crystal; symmetry; case; method; ionization energy [eV]
(100)-oriented Hg4ZnSe2Te3 surface; Imm2, #44; thickness t = 8.9 Å; PBEsol+D3; 5.04